Computed values

Crystal  Symmetry  System  Functional  Calculated bandgap energy [eV]
ordered In1.5Al0.5O3  R3  under +3.6% shear between [1-100] and [0001]  DFT-PBE  1.5
Si2GeO6  C222  -  DFT-PBEsol  4.6
KCu3O2  R-3m  in the unit cell of AgCu3O2  PBE+D3(BJ)  2.2
yttrium monoaluminate  R-3c  at a pressure of 2 GPa  HSE06@PBE  7.1
CoPdNi2Ge4  Pm  (001) in-plane biaxial strain of -2.4%  DFT-PBEsol  0.0
TlAlPAs  Pmm2  -  GW (G0W0 from PBE)  0.6
CdZn3S3Se  R3m  -0.5% strain applied along the [0001] axis  HSE06@PBE  2.6
ordered TiS0.5Se1.5  -  ultrathin sheet  hybrid DFT (HSE06)  0.0